Calculations on GaAlB<sub>2</sub>N<sub>4</sub>(11-20) surface [No. 156] (7.2 Å film) with PBE0@PBE yield an ionization potential of 6.29 eV. Calculations on hexagonal CdTe(10-10) surface (16.2 Å film) with PBE+D3 yield an ionization potential of 5.29 eV. As measured, CdTe (F-43m) has an ionisation energy of 5.8 eV. Calculations on the (110) surface of zinc-blende MgSe [F-43m] (10.5 Å film) with vdW-DF yield an ionization potential of 5.95 eV. Calculations on a nanosheet of BiSbS<sub>3</sub> [No. 160] (1 layer) with PBE+D3(BJ) (remark: doubtful) yield an ionization potential of 6.12 eV.